DFT results

AlCu2Ag2 (I4mm) was studied in PBEsol, where its density of states within about 0.2 eV of the Fermi energy equals 0.260 states/eV per atom, its Hill shear modulus equals 38.15 GPa, its E_Hill equals 104.2 GPa, its C11 equals 154.5 GPa, its C12 equals 111.1 GPa and its C13 equals 123.4 GPa.
Within PBEsol, SnGe4SiN8 (Pm) is found to have a bulk modulus K of 180 GPa.
a Ti2SiGe(100) slab (C2/m) (6.5 Å thick film) was studied in LDA, where its workfunction equals 3.84 eV.
Within PBE, the (110) surface of rock-salt LaP (Fm-3m) (12.7 Å film) (remark: doubtful: it includes the strain energy of another functional's geometry) is found to have a specific surface energy of 1.19 J m⁻².
Within r2SCAN+rVV10, an As(Te) center in Ga2S2Te (I4_1md) (25% As doping) is found to have a M_tot per cell of 1 Bohr magnetons and a maximum site-projected spin moment of 0.390 Bohr magnetons.
Within PBE, an antifluorite Be2B(110) slab (9.7 Å thick film) is found to have an average distance from each atom to its closest neighbor of 1.942 Å, a separation of the film's two opposite outermost atomic planes of 7.897 Å and a shortest interatomic contact of 1.911 Å.
an AlN(110) slab (F-43m) (9.3 Å thick film) was studied in WC (remark: doubtful: it includes the strain energy of another functional's geometry), where its specific surface energy equals 2.47 J m⁻².
A thin film exposing the (001) face of Fe3Mn2 (~13 Å thick ({310} of the parent cubic lattice), outermost Mn replaced by Ti) was studied in PBEsol (remark: doubtful), where its workfunction equals 3.55 eV.